According to rev-vdW-DF2, La3Mo2WN6 (No. 12) (remark: doubtful: it includes the strain energy of another functional's geometry) has a formation enthalpy of -1.22 eV per atom.
According to r²SCAN, Gd3CuO6 (No. 2) has a formation enthalpy of -2.97 eV per atom.
According to HSE, a Co-for-Ru substitution in Ti4RuNi3 (No. 123) (1 of 4 replaced) has a substitutional energy of 1.42 eV.
At the LDA level, the Rb4IrO4 (100) surface (No. 87) (8.2-Å-thick slab) (remark: not the ground state) shows a net spin moment of 0.33 μB/atom.
According to r²SCAN, CsKCd2SbAs (No. 1) has a volume of 33.0 Å^3/atom.
According to GGA-PBEsol, a vanadium-for-Cr substitution in Cu2CoCrO4 (No. 12) (1 of 4 replaced) has a substitutional energy of -0.57 eV.
According to r²SCAN, a neutral Sb vacancy in BaFe4Sb12 (Im-3) (34-atom cell) (remark: doubtful) has a near-Fermi-level density of states (DOS, window half-width ≈ 0.4 eV) of 0.456 states/eV per atom, a spin polarisation of the electronic states near the Fermi level of -11.29 %, a net μ_spin per cell of 5.731 μB and a largest single-site spin moment (m_max) of 2.369 μB.
At the GGA-PBEsol level, the Sr5N2Se2 (100) surface (No. 12) (11.5-Å-thick slab) shows an electron affinity (EA) of 2.48 eV.